Simulation summary

Calculations on trigonal In<sub>7</sub>Pb<sub>2</sub> (P-31m, #162) with vdW-DF-C09 yield a lowest ω<sub>opt</sub>(Γ) (< 0 if imaginary) of 27.91 cm⁻¹.
With SevenNet-l3i5 (machine-learned potential), we obtain for dolomite-type SrMgC<sub>2</sub>O<sub>6</sub> a lowest ω<sub>opt</sub>(Γ) (< 0 if imaginary) of 95.80 cm⁻¹.